| Crystal | Space group | Functional | G_Hill [GPa] | Aggregate Young's modulus Y (VRH) [GPa] | Γ-point frequency of the computational cell's topmost phonon branch [1/cm] | Excess enthalpy over a mechanical mixture of C2/m Zr5NbC5 and C2/m Zr5NbB5 [meV per atom] | Hill-averaged Poisson ratio | Longitudinal acoustic velocity (polycrystalline average) [km s⁻¹] |
|---|---|---|---|---|---|---|---|---|
| monoclinic NbZr5B3C2 | #12 | MACE-MPA-0 (machine-learned potential) | 108.5 | 271.3 | 518.6 | -19.55 | 0.251 | 7.263 |